compound; space group; system; method; remark; result
MnCo3Al2; P4/mmm; -; DFT (r2SCAN); -; average volume per atom 11.5 Å³/atom
Ca2HgNBi; P4/mmm; -; PET-OMAD-S (machine-learned potential); -; average volume per atom 21.6 Å³/atom
AuCrSe2; R3m; -; HSE12s; -; average volume per atom 21.1 Å³/atom
NiAg2Cu3; P2/m; -; DFT (PBEsol); without LO-TO splitting; ω_max(Γ) 250 1/cm
CrRh2; Cmcm; -; SevenNet-0 (machine-learned potential); doubtful: it relaxed to a cell whose proportions differ from the given one's by over 8%; lowest zone-centre optic mode frequency (negative when imaginary) 22.87 1/cm
orthorhombic CuGeO3; Pmma; -1.5% uniaxial strain along [010], other dimensions held; r2SCAN+D3(BJ); not the ground state; lowest zone-centre optic mode frequency (negative when imaginary) 60.33 1/cm
TiPtPd2; P4/mmm; on the lattice of HfPtPd2; DFT (r2SCAN); -; room-temperature resistivity 17.2 uOhm cm
ordered BaSi0.5Ge0.5; Amm2; -; DFT (PBEsol); doubtful; "λep 0.205; electron mean free path λ (300 K) 8.295 nm"
TaW2Mo5; I4/mmm; -; mBEEF; -; average volume per atom 15.6 Å³/atom
Pb2CuO4; I4/mmm; -; TM; -; average volume per atom 13.1 Å³/atom
AlSb; F-43m; -1% uniaxial strain along [110]; PET-MAD-S 1.6 (machine-learned potential); -; "strain energy per atom 0.719 meV per atom; uniaxial tensile stress (negative in compression) -0.744 GPa"
HfMgB4; P6/mmm; 1 + 1 superlattice; RPA@r2SCAN; doubtful: it includes the strain energy of another functional's geometry; heat of formation -0.57 eV atom⁻¹
Ga3AlN3P; P3m1; -; SevenNet-0 (machine-learned potential); -; heat of formation -0.35 eV atom⁻¹
WMoN; P4/nmm; -; SG4; -; heat of formation -0.22 eV atom⁻¹
Cd5Hg2S6Se; Imm2; -; DFT (r2SCAN); -; CBM effective mass 0.10 m_e
CuSiO3; Pmma; +1% biaxial strain in the (001) plane, other dimensions held; r2SCAN+rVV10; not the ground state; largest local magnetic moment (spin contribution) 0.696 μB